DFT results

formula & symmetry & theory & ρ$_{0λ}$ along c [10⁻¹⁶ Ω m²] \\
\hline
LaRu2SiP & I4mm & DFT-PBEsol & 9.095 \\